| Formula | Space group | Case | Method | Result |
|---|---|---|---|---|
| Rh$_{3}$La$_{2}$Ge | No. 166 | - | DFT-LDA | electronic DOS in a window of about ±0.2 eV centered on the Fermi energy 0.519 states/eV per atom |
| Mo$_{3}$NbCN | No. 44 | - | rev-vdW-DF2 | electronic DOS in a window of about ±0.2 eV centered on the Fermi energy 0.415 states/eV per atom |
| BiAuSr | No. 109 | - | HISS | electronic DOS in a window of about ±0.2 eV centered on the Fermi energy 0.211 states/eV per atom |
| SnPdTe$_{4}$ | No. 12 | on the lattice of PdSnSe4 | r2SCAN+SOC | electronic DOS in a window of about ±0.2 eV centered on the Fermi energy 0.474 states/eV per atom |
| InCd$_{2}$Pt | No. 123 | - | HISS | electronic DOS in a window of about ±0.2 eV centered on the Fermi energy 0.220 states/eV per atom; average band velocity magnitude at E$_{F}$ 13.85 10⁵ m/s |
| WMoGe$_{2}$Si$_{2}$ | No. 12 | - | vdW-DF3-opt2 | electronic DOS in a window of about ±0.2 eV centered on the Fermi energy 0.158 states/eV per atom |
| TaSi4GeC4 | Cm | - | r2SCAN+SOC | electronic DOS in a window of about ±0.2 eV centered on the Fermi energy 0.266 states/eV per atom |
| Cu$_{3}$Au$_{5}$ | No. 123 | - | r2SCAN+D3(BJ) | electronic DOS in a window of about ±0.2 eV centered on the Fermi energy 0.286 states/eV per atom |
| FeTi$_{5}$ | No. 123 | - | HSE06 hybrid DFT | electronic DOS in a window of about ±0.2 eV centered on the Fermi energy 0.744 states/eV per atom; Voigt–Reuss–Hill shear modulus 76.29 GPa; modulus of elasticity (Hill average) 193.4 GPa; elastic modulus C$_{11}$ 276.7 GPa; elastic modulus C$_{12}$ 58.11 GPa; elastic modulus C$_{13}$ 94.34 GPa |
| AlCuRuNb | No. 216 | - | DFT-LDA | electronic DOS in a window of about ±0.2 eV centered on the Fermi energy 0.923 states/eV per atom; average band velocity magnitude at E$_{F}$ 2.573 10⁵ m/s; Voigt–Reuss–Hill shear modulus 44.08 GPa; modulus of elasticity (Hill average) 123.8 GPa; elastic modulus C$_{11}$ 236.4 GPa; elastic modulus C$_{12}$ 203.7 GPa |
| WSi | No. 129 | - | HSE06 hybrid DFT | electronic DOS in a window of about ±0.2 eV centered on the Fermi energy 0.170 states/eV per atom; average band velocity magnitude at E$_{F}$ 5.638 10⁵ m/s |
| ordered HfSe$_{1.5}$Te$_{0.5}$ | No. 8 | at 8 GPa | HSE06+D3(BJ) | electronic DOS in a window of about ±0.2 eV centered on the Fermi energy 0.055 states/eV per atom |